Computed values

r2SCAN predicts that an O atom (bonded to 2 In, 1 Ga and 1 Zn; 3.65 Å from the defect) at an O vacancy holding one H (charge +1; as H on metal; the missing O was bonded to 1 Ga and 3 Zn; nearest metals Ga at 1.8 Å, Zn at 1.9 Å, Zn at 2.9 Å, Zn at 3.1 Å and Ga at 3.3 Å) in a-InGaZnO4 (cooling rate 3 K/ps) (remark: such values missed their lab check; a learned potential made the glass; includes a lasting rearrangement of the glass) has a ¹⁷O quadrupolar coupling constant C_Q of 2.12 MHz and an electric-field-gradient (EFG) asymmetry η of 0.48.